First-principles data

Formula	Symmetry	System	Theory	CBM depth below vacuum [eV]	experimental value
CdBe4S3Se2(11-20)	R3m	d_slab = 3.6 Å	GGA-PBEsol	3.1	-
SrSnS3(010)	Pnma	d_slab = 3.9 Å	GGA-PBE	3.9	-
HfO2 (hafnium dioxide)	-	(001)-oriented slab, about 10 Å thick, with selenium in place of the outermost oxygen	HSE06@PBE	3.8	-
HfZrO4 (hafnium zirconate)	Pc	(010)-oriented surface, d_slab = 10.1 Å	GGA-PBE	3.7	-
beta-gallium(II) selenide	P6_3/mmc	nanosheet, number of layers: 1	r²SCAN+D3(BJ)	3.5	GaSe (phase not stated): electron affinity 3.35 eV
BiSb3Te6	Pm	nanosheet, 2 layers thick	PBEsol+D3(BJ)	4.4	-
Ga2NP(11-20)	P3m1	d_slab = 5.3 Å	PW91	4.5	-
LiCuBr2	P-4m2	nanosheet, number of layers: 1	HSE	2.6	-